| compound | case | theory | remark | thermodynamic charge-state transition energy (+1/0) measured from the valence band top of amorphous InGa3Zn2O8 [eV] | conduction band minimum of amorphous InGa3Zn2O8 minus the (+1/0) charge transition level [eV] | thermodynamic charge-state transition energy (+1/0) measured from the valence band top of amorphous HfO2 [eV] | conduction band minimum of amorphous HfO2 minus the (+1/0) charge transition level [eV] |
|---|---|---|---|---|---|---|---|
| V_O near the a-HfO2/a-InGa3Zn2O8 interface | layer: amorphous InGa3Zn2O8, distance from interface 2: 6.3 Å, bonded atoms: 3 Ga + 1 Zn | HSE06 | one site in one model; a metastable level; this method missed its lab check | 1.72 | 1.14 | 1.46 | 4.09 |